First-principles data

According to DFT (r2SCAN), Ir6MnNi2 in P-1 has a net spin moment of 0.0 Bohr magnetons per atom.

At the r²SCAN+U level, MnO6PbTe in P312 shows a net spin moment of 0.0 Bohr magnetons per atom.

According to DFT (r2SCAN), InLa5Sn2 in I4/mcm has a net spin moment of 0.1 Bohr magnetons per atom.

According to DFT (r2SCAN), B4UW in Pbam has a net spin moment of 0.0 Bohr magnetons per atom.

According to r²SCAN+rVV10, Cl4F2In2Np in C2/m has a net spin moment of 0.3 Bohr magnetons per atom.

At the DFT (r2SCAN) level, AgCaCoGe in P4/nmm shows a net spin moment of 0.0 Bohr magnetons per atom.

At the DFT (r2SCAN) level, Mg2Ti3VS8 in Cm shows a net spin moment of 0.4 Bohr magnetons per atom.

According to DFT (r2SCAN), Fe5Si4V in P4/mmm has a net spin moment of 0.1 Bohr magnetons per atom.

According to r²SCAN+rVV10, AlB12H12 in P-1 has a net spin moment of 0.0 Bohr magnetons per atom.

At the DFT (r2SCAN) level, AsCrRh in P-62m shows a net spin moment of 0.0 Bohr magnetons per atom.

At the DFT (r2SCAN) level, Ca2GdO6Sb in Pc shows a net spin moment of 0.7 Bohr magnetons per atom.

At the DFT (r2SCAN) level, CsCeCu2As2 in P-3m1 shows a net spin moment of 0.2 Bohr magnetons per atom.

According to DFT (r2SCAN), SnTi6Zn5 in Cmmm has a net spin moment of 0.0 Bohr magnetons per atom.

According to DFT (r2SCAN), FeGaIrMn in F-43m has a net spin moment of 0.0 Bohr magnetons per atom.

At the DFT (r2SCAN) level, Fe8Pt in I4/mmm shows a net spin moment of 2.5 Bohr magnetons per atom.

At the r²SCAN+U level, Cl4La3NpO4 in P4mm shows a net spin moment of 0.3 Bohr magnetons per atom.